Simulation summary

1. K₃B₂Ta₂NbO₁₂ (No. 38): r2SCAN energy of mixing from K3B2Ta3O12 and K3B2Nb3O12 in the P-62m structure 0.001 meV/atom